DFT results

[DFT-PBEsol] ZnCr₂O₄ (zinc chromite) [Fd3̄m, No. 227], (001) in-plane biaxial strain of +2.4% (remark: not the ground state): lowest zone-center optical phonon frequency (negative if imaginary) = 159.4 cm⁻¹
[non-SCC DFTB (tight binding)] high quartz (silica), [0001] axis strained uniaxially by +0.5%: lowest zone-center optical phonon frequency (negative if imaginary) = -49.35 cm⁻¹
[DFT (r2SCAN)] ThTi₂O₆ (thorium titanate) [C2/c, No. 15], [010] axis strained uniaxially by -0.5%: lowest zone-center optical phonon frequency (negative if imaginary) = 77.64 cm⁻¹, mean high-frequency relative permittivity = 5.242, zero-frequency electronic refractive index (directional average) = 2.290
[MACE-MPA-0 (machine-learned potential)] In2GaAlSb4 [P3m1]: lowest zone-center optical phonon frequency (negative if imaginary) = 32.61 cm⁻¹